DFT results

- Cs-Au-Sn compound Cs3AuSn4 (space group #59): r2SCAN meta-GGA theoretical E_gap 0.88 eV
- α-GaLi5O4: DD-r²SCANH with spin-orbit coupling Eg^dir − Eg (DD-r2SCANH) 0.00 eV
- Na-Tl-Ga compound Na2TlGa (space group #216): r2SCAN meta-GGA cell volume per atom 22.9 Å3/atom
- K3Fe4Cl12 (potassium iron chloride) (space group #1): r²SCAN+U+rVV10 calculated density 2.82 g/cm³, energy relative to competing phases 48 meV atom⁻¹